{"formula": "the reaction MoCp(CO)2(NO)* → MoCp(CO)2* + NO* on Mo(321) precovered with 1.8 (Cp) per nm²", "case": "1.67 nm² cell", "xc": "harmonic transition-state theory on rev-vdW-DF2", "remark": "this method missed its lab check on clean surfaces' barriers; the saddle has no imaginary mode on a rigid slab; may be too fast, as any rise to the separated fragments isn't counted", "log10 of the reactive sticking probability at 300 °C, assuming no blocking by the layer": 0.0}
{"formula": "formation of AlI₂* and I* from AlI₃* on the Al/Sc-terminated Al₃Sc(111) slab with Al preadsorbed at an areal density of 16.4 nm⁻²", "case": "lateral cell area: 1.16 nm²", "xc": "harmonic transition-state theory on r2SCAN+rVV10//rev-vdW-DF2", "remark": "the same calculation in rev-vdW-DF2 missed its lab check on clean surfaces' barriers; the surface itself rearranges; counts from the reactant's rearranged layer; may be too fast, as any rise to the separated fragments isn't counted", "log10 γ at 300 °C, γ = reaction probability per gas-surface collision": 0.0}
{"formula": "the reaction Ti(N(CH3)2)2Cl2* → Ti(N(CH3)2)Cl2* + N(CH3)2* on Si-terminated C54-TiSi2(111) precovered with 3.7 N(CH3)2 per nm²", "case": "1.36 nm² cell", "xc": "harmonic transition-state theory on RPBE//rev-vdW-DF2", "remark": "the barrier may be too high, as the path starts above the reactants' lowest state; the layer rearranges into a higher form than its reference, and a lower one may exist; may be too fast, as any rise to the separated fragments isn't counted", "log10 of the reactive sticking probability at 300 °C, assuming no blocking by the layer": -53.3}
{"formula": "the reaction Si3H8* → SiH3SiH2SiH2* + H* on Ni/Si-terminated NiSi(111) precovered with 1.9 Me-amd per nm²", "case": "1.54 nm² cell, Me-amd: N,N'-dimethylacetamidinate", "xc": "harmonic transition-state theory on RPBE//rev-vdW-DF2", "remark": "the layer rearranges into a higher form than its reference, and a lower one may exist; the search may have missed a lower arrangement of the layer; the saddle is mainly another motion than the bond's breaking; may be too fast, as any rise to the separated fragments isn't counted; a reactant or product has no intact minimum", "log10 of the reactive sticking probability at 300 °C, assuming no blocking by the layer": -10.8}